First-principles data

## Bi3Sc5S (P6_3/mcm), W_Bi, 5.56% W
DFT (PBEsol) results
average DOS within approximately ±0.4 eV of the Fermi level: 0.738 states/eV per atom

## PtTe2 (P-3m1)
SG4 results
average DOS within approximately ±0.4 eV of the Fermi level: 0.401 states/eV per atom

## MnNb3Se6 (P6_322)
DFT (PBEsol) results
average DOS within approximately ±0.4 eV of the Fermi level: 0.408 states/eV per atom
highest spin moment of any atom: 3.711 μB

## Rh7Pt5 (C2/m)
HSE03 results
average DOS within approximately ±0.4 eV of the Fermi level: 1.189 states/eV per atom

## Ni4Co2Fe3Mn3 (P4mm), Pt_Co (next to 4 Co, 4 Fe and 4 Mn), 25% Pt
DFT (PBEsol) results
average DOS within approximately ±0.4 eV of the Fermi level: 1.195 states/eV per atom
near-EF spin polarization: 13.33 %
total spin magnetic moment of the cell: 25.14 μB
highest spin moment of any atom: 2.549 μB

## CuAg2Mg4 (R-3m), neutral V_Mg (13-fold site), 28-atom cell
r2SCAN meta-GGA results
average DOS within approximately ±0.4 eV of the Fermi level: 0.321 states/eV per atom

## CuRh5Sc2B2 (P4/mbm), Ni_Cu, 1 in 4
vdW-DF2 results
average DOS within approximately ±0.4 eV of the Fermi level: 0.548 states/eV per atom

## Pd2Te3 (R-3)
r2SCAN meta-GGA results
average DOS within approximately ±0.4 eV of the Fermi level: 0.491 states/eV per atom